DFT-PBEsol gives a V_Al⁰ center (site 1 of 2) in rhombohedral Al₄C₃ (supercell of 28 atoms) a mean outward displacement of first-shell atoms from the defect site of 0.119 angstrom and a largest displacement magnitude among host-lattice atoms of 0.133 angstrom.